r2SCAN+rVV10//rev-vdW-DF2 run on SiH₃CH₂CHCH₂(a) → CH₂CHCH₂(a) + SiH₃(a) at the Si-terminated CoSi₂(111) surface (remark: the same calculation in rev-vdW-DF2 missed its lab check) finished: activation energy (Ea) relative to the adsorbed reactant state = 1.29 eV, saddle-point energy with respect to the gaseous reactant = 0.30 eV
HISS + one-dimensional multiphonon theory with HSE06 coupling run on monoclinic HfO₂, Cᵢ, total magnetic moment 0 μB for q = +4 and 1 μB for q = +3, metastable configuration at q = +3 (remark: one charge is never the lowest (negative U); the carrier changes its orbital on the way; from an extrapolated curve; near or past the s-wave limit, so it only shows fast capture; such values missed their lab check badly, and real capture can be far faster) finished: electron-capture cross section of the +4 charge state at room temperature, direct multiphonon process = 5e-13 cm²
ωB97M-V//ωB97X-D3(BJ) run on dissociative ionization of gaseous SnCl₃(NCO) into SnCl₂(NCO) + Cl⁺ + 2 e⁻ by electron impact (remark: not checked against measurements) finished: thermochemical threshold at 0 K = 16.58 eV
RPBE run on a single W adatom on Ru(0001) under 3% of biaxial tension (remark: the same calculation in r2SCAN+rVV10 missed its lab check on metal adatoms) finished: adatom binding energy relative to the free atom (negative = bound) = -6.532 eV
r2SCAN+rVV10 run on amorphous Si₃N₄ surface with 4.3 NH₂ nm⁻² and 4.3 NH nm⁻², reaction MoF6 → MoF5* + F* at a full inhibitor layer of acetic acid (bound by AcOH + NH2* → C2H3O2* + NH3; 4.3 per nm²), less one molecule per cell,, 1.16 nm² supercell (remark: not checked against measurements; its edge-sharing tetrahedra may be unusually reactive; one patch of a glass that a learned potential made; the slab has a lower form) finished: ΔETS (vs. separated reactants) = -0.40 eV, ΔE‡ (from the adsorbed state) = 0.50 eV, inhibitor-induced shift in transition-state energy (inhibited minus uninhibited surface, each at its best site) = 0.24 eV, ΔE_rxn (separated reactants → adsorbed products) = -1.31 eV
PBE0-D3(BJ)/SMD//B3LYP-D4 with no outer waters run on aqueous conversion of [Zr(NH2O)(OH)(H2O)5]²⁺ (distorted dodecahedral, singlet, ligand bound by 1 O on N and 1 amine N) to [Zr(NH2OH)(OH)2(H2O)3]²⁺ (octahedral, singlet, ligand bound by 1 O on N, protonated at amine N), balanced by liquid water; ligand, in any protonation state: hydroxylamine (remark: not checked against measurements) finished: standard Gibbs energy difference (products − reactants) at 25 °C = 0.4 kJ/mol
r2SCAN+rVV10 run on amorphous SiO2 with 4.1 OH per nm², reaction O-H* + MoCp2H2 → O-MoH(C5H5)2* + H2 (MoCp2H2 = bis(cyclopentadienyl)dihydridomolybdenum) at a full inhibitor layer of bis(dimethylamino)dimethylsilane (bound by SiMe2(NMe2)2 + H* → SiC4H12N* + C2H7N; 2.1 per nm²), 1.45 nm² cell (remark: not checked against measurements; one patch of a glass that a learned potential made; the slab has a lower form) finished: ΔE_rxn (separated reactants → adsorbed products) = 0.32 eV
scalar-relativistic CCSD(T) run on neutral H atom interacting with a neutral C atom in vacuum, lowest-energy spin-unrestricted solution found (remark: unlike r2SCAN's) finished: net unpaired electron count at an internuclear distance of 0.5 Å = 1, net unpaired electron count at an internuclear distance of 0.6 Å = 1, net unpaired electron count at an internuclear distance of 0.7 Å = 1, net unpaired electron count at an internuclear distance of 0.8 Å = 1